DFT results

Compound  Symmetry  Case  Functional  Result  experiment
SnGe3O8  C2/m  -2% uniaxial strain along [100]  GGA-PBEsol  electron effective mass m* 0.21 mₑ  -
SrNiCuSi  P63mc  -  HSE  calculated band-gap energy 0.00 eV  -
Mo5Ge3  I4/mcm  +0.75% shear strain between [100] and [001]  GGA-PBEsol  DOS within ~0.4 eV of EF 0.674 states/eV per atom; strain-induced change in total energy 0.241 meV/atom; shear stress 0.703 GPa  -
ferroelectric lithium metaniobate  R3c  -  GGA-PBEsol  static k value 38.5  static permittivity = 28 (single crystal, along polar axis)
HfTi₂C₂  P3m1  -  GGA-PBEsol  formation energy -0.75 eV/atom  -
Ni₅Cu₄Sn₂Sb  P3m1  -  vdW-DF3-opt1  calculated band-gap energy 0.00 eV  -
Au₅PS₄Cl₂  Cm  fixed Ag₅PS₄Cl₂ cell  HSE  calculated band-gap energy 1.68 eV  -
ordered Sn₀.₈Ge₀.₂Te  I4  +1% (001) biaxial strain  r²SCAN  out-of-plane strain ε⊥ for the (001) orientation -0.015 %  -